First-principles data

* (2×2) phase of fcc-site O on Ir(111) at 1/4 ML coverage, surface Ir atom (bonded to 9 Ir, and to N of the adsorbate; 1.1 Å below the adsorbate-free surface's top heavy atom) beside reacted SiH3(NMe2) (split into C2H7NSi (on Ir and O), H (on Ir) and OH (with O from the slab, with no bond to the surface)), coverage = 0.98/nm2: r²SCAN on r²SCAN+rVV10 geometries (remark: other products may be lower) Bader charge of Ir (ground state) 0.13 e, Bader charge of Ir (with the core hole, counting its charge) -0.03 e
* β-Ga2O3, Mg-for-Ga substitution, charge -1, at a 6-fold site of Ga, Cs symmetry, atom: the defect's Mg, with 6 O as neighbours: PBEsol at r²SCAN's lattice single-atom (Einstein) wavenumber (stiffest axis, with all other atoms held) 387 cm-1
* the gas-phase dissociative electron attachment e⁻ + Se(NEt2)(OH) → Se(NEt2) + OH⁻: CCSD(T)//ωB97X-D3(BJ) (remark: not checked against measurements) thermochemical threshold energy at 0 K 0.83 eV
* N2(ads) on CO-precovered Mo(110) with a CO areal density of 10.7 × 10^14 cm⁻², 1.12 nm² of surface per periodic cell: rev-vdW-DF2 (remark: the layer rearranges into a higher form than its reference, and a lower one may exist) net Bader charge on the adsorbate -1.23 e, work function change on adsorption -0.02 eV, highest harmonic wavenumber of the adsorbate 1195 cm-1
* beta-Si3N4, B-for-Si substitution paired with a C-for-Si substitution, overall spin moment 1 μB when the defect charge is 0, 0 μB when it is -1, metastable arrangement when it is -1: DD-r²SCAN + one-dimensional multiphonon theory with HSE06 coupling (remark: the pair isn't bound at some charges; from an extrapolated curve; such values missed their lab check badly, and real capture can be far faster) direct multiphonon capture cross-section at 300 K (hole capture at charge -1) 1.4e-16 cm²
* AlN(10-10) (clean surface), F atom (bonded to C; F-C 1.33 Å) of intact adsorbed octafluorocyclobutane, coverage = 1.08/nm2: HSE06 ΔSCF on r²SCAN+rVV10 geometries (remark: not checked against measurements; less sure, as electrons probably drifted into a level that the hole pulls down) core-level F 1s binding-energy shift (relative to F bonded to C in gaseous C4F8) -0.43 eV
* SiH2I2* → SiH2I* + I* on Si-terminated NbSi2(10-12) with 5.2 I nm⁻² preadsorbed, 1.53 nm² of surface per periodic cell: rev-vdW-DF2 (remark: this method missed its lab check on clean surfaces' barriers; the surface itself rearranges; a lower path, on which other bonds change too, may exist) activation barrier from the adsorbed reactant 1.08 eV
* clean 2×1-reconstructed Si0.5Ge0.5(001) surface, band of the Si-H stretch of SiH bonded to two Ge and Si (one mode per cell) at the reacting site after the step Si2H6(g) → Si2H5* + H* (at the two atoms of one dimer (bare Si and bare Si)), cell covering 2.5 square nanometres: r²SCAN+rVV10 (remark: the product may have lower forms) harmonic wavenumber 2154 cm-1, anharmonic wavenumber (Morse estimate) 2074 cm-1, harmonic wavenumber with D in place of H 1549 cm-1